Computed values

We ran DFT (PBEsol) on tetragonal In₃Sc₂Au₂Zn [P4̄m2] and found that its average volume per atom is 19.3 Å³ per atom.
We ran DFT (PBEsol) on cubic Ca₄TeO₃ [Pm3̄m] and found that its average volume per atom is 19.2 Å³ per atom.